First-principles data

DFT (PBEsol) gives ordered Ba₀.₅Ca₁.₅SnSb₂ (space group C2) (at 4 GPa) an average DOS within approximately ±0.2 eV of the Fermi level of 0.378 states/eV per atom. DFT (r2SCAN) gives Pt₂CoFe₃ (space group C2/m) an average DOS within approximately ±0.2 eV of the Fermi level of 0.759 states/eV per atom, a spin polarisation near the Fermi level of -71.41 %, a polycrystalline shear modulus in the Voigt-Reuss-Hill approximation of 58.26 GPa, an E_VRH of 159.3 GPa, a max. atomic spin moment m_s of 3.241 μB and a Poisson's ratio (Hill) of 0.367. DFT (r2SCAN) gives AlAu (space group P2₁/m) (+1.5% uniaxial strain along [001]) an average DOS within approximately ±0.2 eV of the Fermi level of 0.222 states/eV per atom. rSCAN predicts that NiMnSeS (space group Pmm2) (+2% uniaxial strain along [010]) has an average DOS within approximately ±0.2 eV of the Fermi level of 0.520 states/eV per atom and a mean Fermi velocity ⟨v_F⟩ of 3.200 10⁵ m/s. r2SCAN+rVV10 gives Ru₂CoY₂ (space group Immm) an average DOS within approximately ±0.2 eV of the Fermi level of 0.583 states/eV per atom, a spin polarisation near the Fermi level of -10.57 % and a max. atomic spin moment m_s of 1.731 μB. DFT (PBEsol) gives Ni₅Ru₄ (space group I4/mmm) an average DOS within approximately ±0.2 eV of the Fermi level of 1.489 states/eV per atom, a polycrystalline shear modulus in the Voigt-Reuss-Hill approximation of 129.3 GPa, an E_VRH of 334.8 GPa, a second-order elastic constant C11 of 467.7 GPa, a second-order elastic constant C12 of 130.6 GPa and a second-order elastic constant C13 of 207.5 GPa. DFT (LDA) predicts that GaIn₂SbAs₄ (space group I4̄2m) has an average DOS within approximately ±0.2 eV of the Fermi level of 0.275 states/eV per atom. DFT (LDA) gives Al₃RhCu₂ (space group P4/mmm) an average DOS within approximately ±0.2 eV of the Fermi level of 0.350 states/eV per atom.